Calculated properties

- MgCuO2(001) slab (I41/amd), 4.5-Å-thick slab: DFT (LDA) surface energy 0.6 J/m²
- In2GaP2Sb(11-20) slab (P3m1), 8.5-Å-thick slab: DFT-r2SCAN (remark: doubtful: it includes the strain energy of another functional's geometry) surface energy 0.4 J/m²
- wurtzite aluminum antimonide(11-20) slab, 8.8-Å-thick slab: CHGNet 0.3.0 (machine-learned potential) surface energy 0.3 J/m²
- Pt2Mo-type VNi2(001) slab, 7.5-Å-thick slab: PET-OMAD-S (machine-learned potential) surface energy 2.7 J/m²
- ZrCu2Cd(110) slab (Fm-3m), 6.8-Å-thick slab: DFT-PBE surface energy 1.5 J/m²
- ScAg2Al(110) slab (Fm-3m), 4.6-Å-thick slab: DFT-PBEsol surface energy 1.3 J/m²
- bismuth oxysulfide(101) slab (I4/mmm), 7.3-Å-thick slab: PBE+D3(BJ) (remark: doubtful: it includes the strain energy of another functional's geometry) surface energy 0.6 J/m²
- ordered In0.5Al0.5P0.5As0.5(11-20) slab (P3m1), 6.2-Å-thick slab: PET-MAD-S 1.6 (machine-learned potential) surface energy 0.7 J/m²
- Li4SrP2(10-10) slab (R-3m), 3.7-Å-thick slab: DFT-PBEsol surface energy 0.9 J/m²
- GaAlNAs(11-20) slab (R3m), 3.6-Å-thick slab: PBE+D3 (remark: doubtful: it includes the strain energy of another functional's geometry) surface energy 0.4 J/m²
- PbCdSe2 (Pmn21), (100) surface, 8.1 Å film: DFT-PBE (remark: doubtful: it includes the strain energy of another functional's geometry) surface energy 0.2 J/m²
- L10 CoNi (P4/mmm), (110) surface, 8.6 Å film: DFT-r2SCAN (remark: doubtful: it includes the strain energy of another functional's geometry) surface energy 2.5 J/m²
- Ti4CN3(110) slab (P4/mmm), 6.4-Å-thick slab: DFT (LDA) (remark: doubtful: it includes the strain energy of another functional's geometry) surface energy 1.9 J/m²
- HfZrO4 (Cmmm), (100) surface, 6.8 Å film: CHGNet 0.3.0 (machine-learned potential) surface energy 0.7 J/m²
- cesium lead tribromide(100) slab (I4/mcm), 4.0-Å-thick slab: DFT-PBE (remark: doubtful: it includes the strain energy of another functional's geometry) surface energy 0.2 J/m²
- LaPd2In(10-10) slab (P63/mmc), 4.0-Å-thick slab: DFT-r2SCAN (remark: doubtful: it includes the strain energy of another functional's geometry) surface energy 1.3 J/m²
- titanium monoselenide(010) slab (Pnma), 5.1-Å-thick slab: DFT-PBEsol surface energy 1.2 J/m²
- fcc copper(001) slab, 3.6-Å-thick slab: EAM (force field) surface energy 1.3 J/m²; vs measured: Cu (Fm-3m): mean surface energy = 1.65 J/m² (solid-vapor)
- ordered NiGe0.5Si0.5(010) slab (Pmc21), 5.7-Å-thick slab: DFT-PBE surface energy 1.9 J/m²
- MgZn3O4 (P3m1), (11-20) surface, 4.8 Å film: SevenNet-l3i5 (machine-learned potential) surface energy 1.0 J/m²
- C49 titanium disilicide(110) slab, 10.3-Å-thick slab: PET-OMat-S (machine-learned potential) surface energy 1.8 J/m²
- Sc2AlN3 (Cmcm), (001) surface, 6.5 Å film: DFT (LDA) surface energy 1.4 J/m²
- Na4OBr2(001) slab (I4/mmm), 7.3-Å-thick slab: DFT-PBE surface energy 0.2 J/m²
- dhcp aluminum(10-10) slab, 7.4-Å-thick slab: MEAM (force field) surface energy 0.6 J/m²; vs measured: Al (Fm-3m): mean surface energy = 0.98 J/m² (solid-vapor surface)
- Fe2Ni3(100) slab (C2/m), 7.2-Å-thick slab: PET-OMat-S (machine-learned potential) surface energy 2.3 J/m²
- OsRuAl4(100) slab (C2/m), 8.4-Å-thick slab: WC (remark: doubtful: it includes the strain energy of another functional's geometry) surface energy 2.0 J/m²
- ordered Rb0.5K0.5Cl(11-20) slab (R-3m), 11.3-Å-thick slab: PET-OMat-S+D3(BJ) (machine-learned potential) surface energy 0.3 J/m²
- Co3Ni2 (C2/m), (001) surface, 11.6 Å film: DFT-r2SCAN (remark: doubtful: it includes the strain energy of another functional's geometry) surface energy 2.8 J/m²
- Zn5Se2Te3 (R3m), (11-20) surface, 8.5 Å film: DFT-PBE surface energy 0.2 J/m²
- ScCu3In2O6 (C2/m), (010) surface, 9.8 Å film: PET-MAD-S 1.6 (machine-learned potential) surface energy 1.1 J/m²
- InGa2As3 (P3m1), (11-20) surface, 8.2 Å film: DFT-PBEsol surface energy 0.6 J/m²
- tungsten mononitride(10-10) slab (P63mc), 5.0-Å-thick slab: DFT-PBEsol surface energy 1.4 J/m²